Computed values

Ca2RhIrGe4 (space group Amm2), 193Ir Mössbauer spectrum by r2SCAN meta-GGA => isomer shift (IS) at the Ir site relative to Ir metal 0.26 mm/s
tetragonal CrNb3Ta4 (space group P4/mmm, #123) by r2SCAN meta-GGA => formation energy from the elements 0.05 eV/atom
orthorhombic ZnY3C (space group Pnma, #62) by r2SCAN meta-GGA => avg. Bader vol. (Y) 17.9 Å3, avg. Bader vol. (Zn) 39.2 Å3, avg. Bader vol. (C) 20.6 Å3
tetragonal NiFeMo2 (space group P4/mmm, #123) by r2SCAN meta-GGA => Fermi-level DOS projected onto Mo 4d orbitals (per eV per Mo atom) 0.62, Fermi-level DOS projected onto Fe 3d orbitals (per eV per Fe atom) 0.73, Fermi-level DOS projected onto Ni 3d orbitals (per eV per Ni atom) 0.65
hexagonal Zn6Ca2Ba (space group P6/mmm, #191) by r2SCAN meta-GGA (remark: metallic, and in good metals electrons carry most of the heat) => B/G ratio 2.50, longitudinal wave velocity 3.50 km/s, shear wave velocity 1.79 km/s, vm 2.00 km/s, Debye temperature 207 K, κL,min 0.48 W/m·K
Cs2BaNp2O7 (space group I4/mmm) by HSE06 hybrid DFT => calculated band gap 3.11 eV
orthorhombic U2CsO6 (space group Imma, #74) by r²SCAN+U => magnetic moment 0.00 μB per atom
ZrNi5Zn7 (space group Imm2) by r2SCAN meta-GGA => average Bader charge of Zr 1.62 e, average Bader charge of Ni -0.40 e, average Bader charge of Zn 0.06 e
hexagonal IrMgSc (space group P-62m, #189) by r2SCAN meta-GGA => avg. Bader vol. (Sc) 11.6 Å3, avg. Bader vol. (Mg) 5.9 Å3, avg. Bader vol. (Ir) 37.2 Å3
monoclinic AgKRbSb (space group P2_1/m, #11) by r²SCAN+rVV10 => avg. Bader vol. (Rb) 30.9 Å3, avg. Bader vol. (K) 24.3 Å3, avg. Bader vol. (Ag) 33.4 Å3, avg. Bader vol. (Sb) 51.4 Å3
cubic Co7Ti4Ge6 (space group Im-3m, #229) by r²SCAN + spin-orbit coupling => magneto-crystalline anisotropy energy density K_MCA 0.00 MJ/m³, magnetocrystalline anisotropy (MCA) 0.00 meV per magnetic atom, spin-only magnetisation 0.05 T
monoclinic ReCa2LiN4 (space group P2_1/m, #11) by r²SCAN shifted to the HSE06 gap => static index of refraction (electronic only) 2.40, high-frequency dielectric constant 5.78, RI at 589 nm 2.53, long-wavelength Δn 0.090, birefringence at 589 nm 0.103, Abbe number 14